Simulation summary

When [Ag(C₂H₇NO)(OH)] (solvent: water) (linear, singlet, ligand bound by 1 amine N, protonated at alcohol O; ligand, in any protonation state: ethanolamine) is calculated with B3LYP-D4/C-PCM with 12 explicit outer waters, the mean bond length from Ag to the ligand's amine N is 2.141 Å, the mean bond length from Ag to hydroxide is 2.098 Å, the number of hydrogen bonds donated to the outer waters is 2 and the number of hydrogen bonds accepted from the outer waters is 3.